{"compound": "decomposition of adsorbed Al(CH3)2 to adsorbed Al(CH3) and adsorbed CH3 on Al/Rh-terminated RhAl(110)", "method": "optB88-vdW//rev-vdW-DF2", "remark": "the same calculation in rev-vdW-DF2 missed its lab check", "transition-state energy relative to the adsorbed reactant [eV]": 0.20}
{"compound": "gas-phase reaction ZrCl4(OMe2) → ZrCl4 + Me2O", "method": "r²SCAN-D4//PBE0-D3(BJ)", "remark": "not checked against measurements", "bond dissociation enthalpy at 298 K [kJ/mol]": 65.7}
{"compound": "B2 TiOs", "space_group": "Pm-3m", "method": "PBEsol + Boltzmann transport with electron-phonon scattering", "remark": "the same calculation in r2SCAN missed its lab check on Hall coefficients for a constant mean free path", "ordinary Hall coefficient R0 in the weak-field limit at 295 K (negative for electron-like carriers) [×10⁻¹⁰ m³/C]": 10.2, "phonon-limited Hall mobility μH at 295 K [cm²/(V s)]": 270}
{"compound": "bare rutile TiO2(110)", "system": "reaction SiMe3(NMe2) → SiMe3* + NMe2* (dissociative adsorption), cell cross-section 1.15 nm² parallel to the surface", "method": "RPBE//r²SCAN+rVV10", "remark": "r2SCAN+rVV10 missed its lab check on barriers; sensitive to the slab's thickness", "forward reaction barrier from the adsorbed state [eV]": 1.12, "ETS − E(separated reactants) [eV]": 1.92, "reverse barrier [eV]": 2.04, "ΔE‡_overall, largest rise from any state to a subsequent one [eV]": 1.92}
{"compound": "amorphous Si3N4 with surface densities of 4.3 NH2 and 4.3 NH per nm²", "system": "octylphosphonic acid adsorbed, cell footprint 2.33 nm²", "method": "transition-state theory on rev-vdW-DF2//r²SCAN+rVV10", "remark": "not checked against measurements; one patch of a glass that a learned potential made; the slab has a lower form", "Arrhenius Ea for molecular desorption at 250 °C [eV]": 1.72, "log10(k_des/s⁻¹) for molecular desorption at 150 °C": 1.5, "log10(k_des/s⁻¹) for molecular desorption at 250 °C": 5.4, "log10(k_des/s⁻¹) for molecular desorption at 350 °C": 8.1, "log10(k_des/s⁻¹) for molecular desorption at 450 °C": 10.0}
{"compound": "Sn-doped InGaZnO4 (R3m, 11.1% of Ga sites substituted, 1.4×10²¹ cm⁻³)", "system": "non-SOC calculation, crystal with distinct Ga and Zn layers, ordered array of charge-neutral dopants, undoped lattice constants from r2SCAN", "method": "r2SCAN meta-GGA", "remark": "the same calculation in HSE06 missed its lab check", "BM shift (undoped host, RBA, same electron density n) [eV]": 1.350, "Drude effective mass of the dopant-free host with as many conduction electrons, modelled with rigid bands [m_e]": 0.467, "unscreened plasma energy of the undoped host in the rigid-band approximation at the same electron concentration [eV]": 2.01}
{"compound": "scandium-doped wurtzite GaN (58.3% of cation sites)", "system": "zero external stress, single Sc28Ga20N48 SQS cell, concerted ferroelectric switching via layered hexagonal geometry", "method": "DFT (PBEsol)", "remark": "the same calculation in r2SCAN+rVV10 missed its lab check; real films switch at far lower fields", "theoretical intrinsic coercivity from the steepest slope of the polarization-reversal path, forward [MV/cm]": 3.4, "intrinsic coercive field from the maximum slope of the switching path, backward [MV/cm]": 3.1}
{"compound": "amorphous indium gallium zinc oxide with an atomic ratio of In:Ga:Zn = 1:2:1", "system": "In atom (bonded to 5 O; to 6 O without the defect; 3.79 Å from the defect) at an O vacancy (charge 0; the missing O was bonded to 3 In and 1 Ga; nearest metals In at 1.3 Å, Ga at 2.0 Å, In at 2.4 Å, In at 2.5 Å and Zn at 3.1 Å)", "method": "r2SCAN meta-GGA", "remark": "not checked against measurements; a learned potential made the glass; with the core hole its sign may differ", "initial-state indium 1s core-electron binding energy minus its mean value in the film without defects [eV]": 0.17, "initial-state In 1s core-level binding energy shift relative to the same atom in the defect-free structure [eV]": -0.12}
{"compound": "Al3Nb", "space_group": "I4/mmm", "system": "V(Al) defect, D0₂₂ phase", "method": "DFT (PBEsol)", "remark": "the same calculation in r2SCAN missed its lab check on diffusion in compounds", "migration barrier perpendicular to the c axis [eV]": 0.89, "sum of defect formation energy and basal-plane migration barrier, stoichiometric crystal at 300 °C [eV]": 2.88, "migration energy in the basal plane, referenced to the lowest-energy metastable state on the migration path [eV]": 0.51, "migration energy along the c axis [eV]": 1.21, "defect formation energy plus migration barrier along the c axis, stoichiometric crystal at 300 °C [eV]": 3.20}
{"compound": "AlSb", "space_group": "F-43m", "system": "B(Sb) defect, -2 charge state, excluding phonon scattering by free carriers", "method": "HSE06 (partly with r²SCAN force constants) + T-matrix and Boltzmann transport", "remark": "the same calculation in r2SCAN missed its lab check on dopants that give free carriers; the defect's scattering is probably a little low", "defect density threshold for 10% suppression of κph at room temperature [cm^-3]": 2.8e+18, "defect density threshold for 50% suppression of κph at room temperature [cm^-3]": 5.5e+19}
{"compound": "aqueous cleavage of the Si-O bond of Si(OH)3-OH by H2O2 (keeping its O-O bond)", "system": "3 extra explicit H2O, [etchant] = 1 M, associative pathway", "method": "r²SCAN-D4/SMD//B3LYP-D4", "remark": "this method missed its lab check", "relative Gibbs energy of the pre-reactive complex (25 °C, separated reactants as zero) [kJ/mol]": 11.2, "Gibbs free energy of the first intermediate (adduct) relative to the separated reactants at 25 °C [kJ/mol]": 60.2, "relative free energy at 25 °C of the adduct formed as the second intermediate, with the sum of the isolated reactants set to zero [kJ/mol]": 56.0, "Gibbs energy ΔG at 25 °C of the third intermediate (an adduct) referenced to infinitely separated reactants [kJ/mol]": 54.8, "relative Gibbs energy of TS3 (Si-O scission, 25 °C, separated reactants = 0) [kJ/mol]": 61.3, "ΔG of the product complex vs. separated reactants (25 °C) [kJ/mol]": 21.5}
{"compound": "aqueous-phase silicon–oxygen bond scission by HF2⁻ in silicon oxynitride modeled as the Si(NH2)2(OH)-OSiH3 cluster", "system": "3 extra explicit H2O, [etchant] = 1 M, associative pathway", "method": "PBE0-D3(BJ)/SMD//B3LYP-D4", "remark": "this method missed its lab check", "relative Gibbs energy of the pre-reactive complex (25 °C, separated reactants as zero) [kJ/mol]": 12.0, "G(TS1) − G(separated reactants) for Si–F formation at 25 °C [kJ/mol]": 38.3, "Gibbs free energy of the first intermediate (adduct) relative to the separated reactants at 25 °C [kJ/mol]": -27.2, "ΔG‡(TS2) with respect to the separated reactants for Si–O bond formation at 25 °C [kJ/mol]": 47.9, "relative free energy at 25 °C of the adduct formed as the second intermediate, with the sum of the isolated reactants set to zero [kJ/mol]": 29.9, "TS3 Gibbs energy vs. free reactants (2 H transfers, 25 °C) [kJ/mol]": 28.3}
{"compound": "single yttrium atom adsorbed on a suspended InSe monolayer", "method": "rev-vdW-DF2", "remark": "the same atoms are lower as another defect; not checked against measurements", "binding energy of the free neutral atom to the sheet (positive if bound) [eV]": 3.58}
{"compound": "wurtzite AlN co-doped with Li (4.17% of cation sites) and Ta (4.17% of cation sites)", "system": "zero pressure, one Al44Li2Ta2N48 SQS", "method": "HSE06 hybrid DFT", "remark": "the same calculation in r2SCAN+rVV10 missed its lab check", "in-plane optical dielectric constant (perpendicular to c)": 4.29, "ε∞ parallel to c": 4.52}
{"compound": "zincblende SiC", "system": "Rh(C) defect, defect charge +1, concentration 1e20 cm⁻³, carrier-phonon scattering not included", "method": "PBEsol (partly with r²SCAN force constants) + T-matrix and Boltzmann transport", "remark": "the same calculation in r2SCAN missed its lab check on dopants that give free carriers; the defect's scattering is probably a little low; may not be converged in the phonon mesh; from a small supercell, whose images affect the defect strongly", "κ_lat at room temperature with the defect modeled as a pure force-constant perturbation [W/m-K]": 251}
{"compound": "c-Si", "system": "Ag(Si)–H(i), charge -1, Cs symmetry, local vibrational mode: the highest of 2, mainly a stretch of Si-H", "method": "r2SCAN meta-GGA", "remark": "rough, as the stretch pulls hard on its neighbours", "harmonic vibrational frequency [cm⁻¹]": 1766, "harmonic wavenumber for a supercell of 64 lattice sites with single-k-point sampling [cm⁻¹]": 1841, "harmonic vibrational frequency of the deuterated defect (H → D) [cm⁻¹]": 1267, "wavenumber ν̃ in the harmonic approximation (Si-30 replacing one Si-28 atom 1.55 Å away from the defect's H) [cm⁻¹]": 1764}
{"compound": "slab of orthorhombic Hf0.5Zr0.5O2 between the (001) faces of two tungsten electrodes, with a further 6.0 O atoms per square nanometre", "system": "added O atom (bonded to 6 W at 1.96 to 2.52 Å; 3.0 Å into the electrode from the electrode's outer plane that the polarization points towards) at interstitial O (3.0 Å into the electrode from the electrode's outer plane that the polarization points towards) in a stack", "method": "PBEsol ΔSCF on r²SCAN geometries", "remark": "atoms' shifts narrowly missed their lab check; one small model of the interface; the stack has a lower, rebuilt form", "binding energy of the oxygen 1s core level from the Fermi energy, calibrated using one experimental line [eV]": 532.65}
{"compound": "boron–zirconium neutral-atom pair in isolation", "system": "lowest state identified, atoms colliding head-on, vs. initial relative kinetic energy", "method": "scalar-relativistic r²SCAN", "remark": "not checked against measurements", "apsis of the collision at 300 eV [Å]": 0.577, "apsis of the collision at 1000 eV [Å]": 0.3759, "apsis of the collision at 3000 eV [Å]": 0.2303}
{"compound": "m-HfO2", "system": "F(O) defect, at the O site with 3 Hf neighbors (average distance 2.08 Å), spin moment 0 μB in the +1 charge state and 1 μB in the 0 charge state", "method": "HISS", "remark": "the host also self-traps holes; such values missed their lab check", "vertical emission energy for radiative hole capture at charge state 0 [eV]": 5.15}
{"compound": "regular C-C bond near the SiO2/4H-SiC interface (polar faces, model 4)", "system": "1.1 Å into the 4H-SiC from interface 1, the Si face, (0001), of 4H-SiC against SiO2, total charge 0, reaction: C-C + H2 → C-H + H-C", "method": "r²SCAN + transition-state theory with a kT/h prefactor", "remark": "one path at one site in one model; not checked against measurements", "decadic logarithm of the forward rate constant in 1/s, corrected for zero-point energy, at 125 °C": -32.1, "decadic logarithm of the forward rate constant in 1/s, corrected for zero-point energy, at 400 °C": -13.5, "log10 of the ZPE-corrected reverse rate constant in s⁻¹ at 125 °C": -26.8, "log10 of the ZPE-corrected reverse rate constant in s⁻¹ at 400 °C": -10.3}
{"compound": "perovskite-type SrTiO3", "system": "(111) film at +1% biaxial strain, space group P1, pseudocubic axes a ≤ b ≤ c, single domain at 0 K and fixed strain", "method": "DFT (PBEsol)", "remark": "the same calculation in r2SCAN+rVV10 missed its lab check; functionals disagree on how polar it is; seems to include a switch that may be irreversible; the cell is polar, so this may be a frozen ferroelectric's response; omits the quantum motion that keeps real SrTiO3 non-polar", "large-signal out-of-plane permittivity over ±1 MV/cm": 375, "electric-field-induced polarisation at 1 MV/cm along the stiffer of the two film-normal directions [μC cm⁻²]": 26.52, "energy stored per unit volume at a through-thickness field of 1 MV/cm of the stiffer polarity [J/cm³]": 5.01}
{"compound": "amorphous Al2O3 with 7.2 OH per nm²", "system": "acetylacetone (enol) adsorbed, 1.11 nm² cell", "method": "r²SCAN+rVV10", "remark": "one patch of a glass that a learned potential made; the slab has a lower form", "closest approach of the molecule's O to any surface Al atom [Å]": 1.96, "closest approach of the molecule's O to any surface H atom [Å]": 1.96, "net QTAIM (Bader) charge of the adsorbed species [e]": -0.01}
{"compound": "InGaZnO4 quenched into the amorphous state at 270 K ps⁻¹", "system": "H atom (neighbours Ga at 1.65 Å (which has 4 O), In at 2.19 Å (4 O), In at 2.28 Å (5 O); nearest O at 2.46 and 2.53 Å) at an O vacancy holding two H (charge +2; as one H on metal and a hydroxyl; the missing O was bonded to 2 In, 1 Ga and 1 Zn; nearest metals Ga at 1.7 Å, Zn at 2.2 Å, In at 2.3 Å, In at 2.3 Å and In at 3.7 Å)", "method": "HSE06 on r²SCAN geometries", "remark": "such values missed their lab check, which had only other elements; a learned potential made the glass", "²H quadrupole coupling constant C_Q [MHz]": 0.054, "quadrupolar asymmetry": 0.23}
{"compound": "the gas-phase dissociation AsHBr → AsBr + H", "method": "B2GP-PLYP-D3(BJ)//ωB97X-D3(BJ)", "remark": "not checked against measurements", "bond cleavage energy at 0 K [eV]": 2.66}